First-principles data

Q: What does r2SCAN ΔSCF on r2SCAN+rVV10 geometries give for a surface O atom (bonded to Si, and to Zr of the adsorbate; 0.3 Å below the adsorbate-free surface's top heavy atom) beside the adsorbed product of the step O-Zr(C5H5)(NMe2)2* + NH3 → O-Zr(C5H5)(NH2)(NMe2)* + HNMe2 (earlier: ZrCp(NMe2)3 binds at O-H and loses NMe2 as HNMe2) on α-cristobalite SiO2(101) with 4.9 single silanols per nm² (coverage 0.61 per nm²) (remark: its lab check passed, but had no case like this; the product may have lower forms)?
A: The O 1s core-electron binding energy (CEBE) from the adsorbate-free substrate's vacuum level on a scale anchored to one measured line is 536.44 eV, the EB(O 1s) − EB(substrate O 1s) is -1.54 eV, the initial-state contribution to the substrate-referenced oxygen 1s binding-energy shift is -0.78 eV and the screening component of the substrate-referenced oxygen 1s binding-energy shift is -0.76 eV.

Task: estimate the r2SCAN ΔSCF on r2SCAN+rVV10 geometries result for an O atom (bonded to H and C) of intact adsorbed HCOOH on bare Ge(100), with buckled dimers (p(2×2)) (coverage 0.78 per nm²) (remark: less sure, as electrons probably drifted into a level that the hole pulls down).
Answer: O 1s core-electron binding energy (CEBE) from the adsorbate-free substrate's vacuum level on a scale anchored to one measured line 539.02 eV

Task: estimate the HSE06 ΔSCF on r2SCAN+rVV10 geometries result for a surface O atom (bonded to H and Hf, and to Hf of the adsorbate; level with the adsorbate-free surface's top heavy atom; one of 2 alike) beside reacted Hf(NMe2)4 (turned into C8H25HfN4 (with H from the slab, on Hf and O)) on non-crystalline HfO₂ carrying 6.7 OH per nm² of surface (coverage = 0.84/nm2) (remark: its lab check passed, but had no case like this; one small patch, and a learned potential made the glass; other products may be lower).
Answer: O 1s core-electron binding energy (CEBE) from the adsorbate-free substrate's vacuum level on a scale anchored to one measured line 536.31 eV and EB(O 1s) − EB(substrate O 1s) 1.96 eV

Q: What does PBEsol ΔSCF on r2SCAN+rVV10 geometries give for a surface O atom (bonded to Mo of the adsorbate; 1.6 Å above the adsorbate-free surface's top heavy atom) beside reacted MoF6 (turned into F6MoO (with O from the slab, on Al)) on F-terminated amorphous Al₂O₃ (7.2 F nm⁻²) (coverage = 0.90/nm2) (remark: its lab check passed, but had no case like this; one small patch, and a learned potential made the glass; the surface is metastable, as it has a lower form; other products may be lower; less sure, as electrons probably drifted into a level that the hole pulls down)?
A: The O 1s core-electron binding energy (CEBE) from the adsorbate-free substrate's vacuum level on a scale anchored to one measured line is 539.40 eV and the EB(O 1s) − EB(substrate O 1s) is 1.66 eV.

Task: estimate the RPBE ΔSCF on r2SCAN+rVV10 geometries result for a surface O atom (bonded to Ru, and to Al of the adsorbate; 0.8 Å above the adsorbate-free surface's top heavy atom) beside reacted AlH3(NMe3) (split into C3H11AlN (on O and Ru) and H (on Ru)) on Ru(0001)-p(2×2)-O (θ = 1/4, hcp sites) (coverage = 0.99/nm2) (remark: its lab check passed, but had no case like this; other products may be lower).
Answer: Fermi-referenced O 1s XPS binding energy calibrated to a single measured peak 528.63 eV

Task: estimate the HSE06 ΔSCF on r2SCAN+rVV10 geometries result for a surface O atom (bonded to H and Si, and to In of the adsorbate; donating an H bond to O; level with the adsorbate-free surface's top heavy atom) beside intact adsorbed InMe3 on (OH + H)/Si(100)-(2×1) (one pair per dimer, all OH on one side of the row) (coverage = 0.85/nm2) (remark: its lab check passed, but had no case like this).
Answer: O 1s core-electron binding energy (CEBE) from the adsorbate-free substrate's vacuum level on a scale anchored to one measured line 536.79 eV

Task: estimate the PBEsol ΔSCF on r2SCAN+rVV10 geometries result for an O atom (in C2H3O2; bonded to C, and to 2 Y of the surface) of reacted acetic acid (split into C2H3O2 (on Y) and H (on O)) on clean bixbyite Y₂O₃(111) surface (coverage = 0.52/nm2) (remark: its lab check passed, but had no case like this; other products may be lower).
Answer: O 1s core-electron binding energy (CEBE) from the adsorbate-free substrate's vacuum level on a scale anchored to one measured line 536.82 eV and EB(O 1s) − EB(substrate O 1s) 2.77 eV

Task: estimate the PBEsol ΔSCF on r2SCAN+rVV10 geometries result for an O atom (in C5O5W; bonded to C, and to Rh of the surface) of the adsorbed product of the step W(CO)5* → W(CO)4* + CO* (earlier: W(CO)6 dissociates at its bond to CO) on clean (111) surface of rhodium (coverage = 1.01/nm2) (remark: its lab check passed, but had no case like this; the product may have lower forms).
Answer: Fermi-referenced O 1s XPS binding energy calibrated to a single measured peak 531.18 eV

Q: What does HSE06 ΔSCF on r2SCAN+rVV10 geometries give for an O atom (bonded to C, and to Zn of the surface) of intact adsorbed HCOOH on pristine am-InGaZnO₄ surface (coverage = 0.86/nm2) (remark: its lab check passed, but had no case like this; one small patch, and a learned potential made the glass; at best metastable, as a reacted form is lower; less sure, as electrons probably drifted into a level that the hole pulls down)?
A: The O 1s core-electron binding energy (CEBE) from the adsorbate-free substrate's vacuum level on a scale anchored to one measured line is 539.01 eV and the EB(O 1s) − EB(substrate O 1s) is 2.96 eV.

Task: estimate the r2SCAN ΔSCF on r2SCAN+rVV10 geometries result for a surface O atom (bonded to H, and to O of the adsorbate; accepting an H bond from O, donating an H bond to O; 0.9 Å above the adsorbate-free surface's top heavy atom) beside reacted atomic O (turned into HO2 (with OH from the slab, on Si)) on 4H-SiC(0001) surface with one OH bonded to each topmost Si atom (coverage = 1.02/nm2) (remark: an idealized termination; other products may be lower; less sure, as electrons probably drifted into a level that the hole pulls down).
Answer: O 1s core-electron binding energy (CEBE) from the adsorbate-free substrate's vacuum level on a scale anchored to one measured line 538.01 eV

Task: estimate the RPBE ΔSCF on r2SCAN+rVV10 geometries result for a surface O atom (bonded to 3 Ir, and to Ga of the adsorbate; level with the adsorbate-free surface's top heavy atom) beside intact adsorbed GaEt3 on 0.25 ML O(fcc)/Ir(111)-(2×2) (coverage = 0.98/nm2) (remark: its lab check passed, but had no case like this; at best metastable, as a reacted form is lower).
Answer: Fermi-referenced O 1s XPS binding energy calibrated to a single measured peak 530.61 eV

Q: What does r2SCAN ΔSCF on r2SCAN+rVV10 geometries give for a surface O atom (bonded to H and Zr, and to Hf of the adsorbate; 0.8 Å above the adsorbate-free surface's top heavy atom) beside reacted Hf(NEtMe)4 (turned into C12H33HfN4 (with H from the slab, on O and Zr)) on hydroxylated m-ZrO₂(1̄11) at a bridging OH coverage of 4.5 nm⁻² (coverage = 0.75/nm2) (remark: its lab check passed, but had no case like this; other products may be lower)?
A: The O 1s core-electron binding energy (CEBE) from the adsorbate-free substrate's vacuum level on a scale anchored to one measured line is 536.12 eV, the EB(O 1s) − EB(substrate O 1s) is 1.46 eV, the initial-state contribution to the substrate-referenced oxygen 1s binding-energy shift is 0.50 eV and the screening component of the substrate-referenced oxygen 1s binding-energy shift is 0.96 eV.